| compound | case | method | remark | ΔBE(Zn 2p) relative to the Zn mean in the defect-free film [eV] |
|---|---|---|---|---|
| low-density a-InGaZnO4 model with ρ = 4.75 g·cm⁻³ | Zn atom (neighbours O at 1.93, 1.96, 2.08 and 2.14 Å; nearest metal In at 3.08 Å; 1.91 Å from the defect) at an O vacancy (charge +2; the missing O was bonded to 1 In, 1 Ga and 2 Zn; nearest metals Zn at 1.9 Å, Ga at 2.2 Å, In at 2.6 Å, Zn at 2.7 Å and Zn at 3.0 Å) | r2SCAN ΔSCF | not checked against measurements; a learned potential made the glass; includes a lasting rearrangement of the glass; without the cell's charged background, about 0.2 eV higher per unit of positive charge | 0.03 |